CHF3/hydroxylated α-Al2O3(0001), bridging OH density 15.3 nm⁻², coverage 0.73 per nm², intact | RPBE-D3//r2SCAN+rVV10 (remark: not checked against measurements) | ΔE_ads (negative means binding): -0.38 eV
SiH3(NiPr2)/cubic TaN(100) adsorption system (bare surface, distorted), coverage 0.65 per nm², intact | r2SCAN+rVV10 (remark: the thin slab distorts; the surface is metastable, as it has a lower form; at best metastable, as a reacted form is lower in r2SCAN+rVV10) | total Bader charge summed over the adsorbate atoms, net of nuclear charge: 0.16 e | adsorbate-induced work-function shift, Δφ: -0.33 eV
an extra Cu atom in amorphous CaMgSi2O6, charge 0, mean over cells' lowest sites | r2SCAN+rVV10 on r2SCAN geometries (remark: not checked against measurements; a learned potential made the glass) | solution energy with bulk copper as the reference state: 2.78 eV | E_sol (ref. free Cu atom): -1.35 eV
sinoite (Si2N2O), substitutional aluminum on the silicon site (AlSi), in its lowest form at each charge | DD-r2SCAN (remark: not checked against measurements) | relaxation volume for q = +1, EF at the VBM: 4.6 Å³ | relaxation volume for q = +1, EF at the CBM: 14.8 Å³